Within DFT-r2SCAN, the (10-11) surface of Y2Ir3Al [R-3m] (ending in half a plane of Ir over Y) is found to have a mean of the two principal surface stresses (tension positive) of 2.7 N/m. ErMgPd (10-10) [P-62m, no. 189] (top layer Er, then Pd) was studied in DFT-r2SCAN, where its mean of the two principal surface stresses (tension positive) equals 0.6 N/m. Within DFT-r2SCAN, NiPt3 (100) [P4/mmm, no. 123] (top layer half a plane of Pt, then NiPt) is found to have a mean of the two principal surface stresses (tension positive) of 1.4 N/m. Within r²SCAN+rVV10, the (10-10) surface of hexagonal Ge2Sb2Te5 [P-3m1] (ending in half a plane of Ge2Te over SbTe2) is found to have a mean of the two principal surface stresses (tension positive) of 1.1 N/m. Within DFT-r2SCAN, Zr5Ge3 (10-11) [P63/mcm, no. 193] (top layer half a plane of Zr, then Ge) is found to have a mean of the two principal surface stresses (tension positive) of 2.3 N/m. Within DFT-r2SCAN, NiPd3 (100) [P4/mmm, no. 123] (top layer half a plane of NiPd, then 2 Pd) is found to have a mean of the two principal surface stresses (tension positive) of 1.5 N/m. Within DFT-r2SCAN, KCu4As2 (0001) [R-3m, no. 166] (top layer half a plane of K, then As) is found to have a mean of the two principal surface stresses (tension positive) of 0.2 N/m. Within DFT-r2SCAN, the (010) surface of BiTaO4 [Pnna] (ending in half a plane of Bi over O) is found to have a mean of the two principal surface stresses (tension positive) of -0.5 N/m. Within DFT-r2SCAN, CoPd2Pt (100) [P4mm, no. 99] (top layer half a plane of CoPd, then PdPt) is found to have a mean of the two principal surface stresses (tension positive) of 1.5 N/m. antiperovskite Sc3InN (110) [Pm-3m, no. 221] (top layer half a plane of Sc, then ScInN) was studied in DFT-r2SCAN, where its mean of the two principal surface stresses (tension positive) equals 1.1 N/m. The (011) surface of La3B2N4 [Immm] (ending in half a plane of La over N) was studied in DFT-r2SCAN, where its mean of the two principal surface stresses (tension positive) equals 0.8 N/m. The (100) surface of Hg2CdSe2S [Cmc21] (ending in HgSe over CdS) was studied in r²SCAN+rVV10, where its mean of the two principal surface stresses (tension positive) equals 0.4 N/m.